Formula, Symmetry, System, Theory, Remark, Result
MoSi2 (moly disilicide), I4/mmm, "randomly distributed Ge_Si substitutional defects, defect-to-lattice-site ratio 3.2:100, corresponding to 5% of the silicon positions", GGA-PBEsol, -, "g(EF), electronic density of states per atom at the Fermi level 0.086 states/(eV atom)"
amorphous TiC, -, melt-quenched, LDA on PBEsol geometries, some light atoms bonded to each other; not fully relaxed; a learned potential made the glass, total DOS per atom at the Fermi energy 0.44 states/(eV atom); energy above the Fm-3m crystal 0.487 eV/atom
CoAl (cobalt monoaluminide), Pm-3m, "free-standing [111] NW (diameter 1.26 nm), modeled as a periodic Al27Co27 cell of 54 atoms", RPBE on rescaled PBEsol geometries, functionals differ widely on its moments, "g(EF), electronic density of states per atom at the Fermi level 0.668 states/(eV atom)"
WSi2 (tungsten silicide), I4/mmm, "freestanding (001) thin film (t = 1.17 nm), 9-atomic-layer slab, Si-terminated on both sides, unrelaxed spacing of 1.29 Å to the subsurface W layer", r2SCAN meta-GGA, -, "g(EF), electronic density of states per atom at the Fermi level 0.296 states/(eV atom)"
W36Si54N10 as a non-crystalline solid, -, prepared by the melt-quenching technique, LDA on PBEsol geometries, a learned potential made the glass, total DOS per atom at the Fermi energy 0.39 states/(eV atom)
Ti20Si80 as a non-crystalline solid, -, prepared by the melt-quenching technique, LDA on PBEsol geometries, a learned potential made the glass, total DOS per atom at the Fermi energy 0.44 states/(eV atom)
CuAl2 (copper dialuminide), I4/mcm, "random distribution of aluminum vacancies, defect-to-lattice-site ratio 2.9:100, corresponding to 4% of the aluminum positions", LDA on PBEsol geometries, -, "g(EF), electronic density of states per atom at the Fermi level 0.37 states/(eV atom)"
W, Im-3m, "free-standing 1.65 nm diameter [111] nanowire, 37 atoms per repeat", r2SCAN meta-GGA, -, "g(EF), electronic density of states per atom at the Fermi level 0.608 states/(eV atom)"